At the LDA level, LiSbS2 [P4/mmm, no. 123] (at 4 GPa) (remark: doubtful: it includes the strain energy of another functional's geometry) shows an enthalpy relative to the Pmmm structure of -292.7 meV/atom.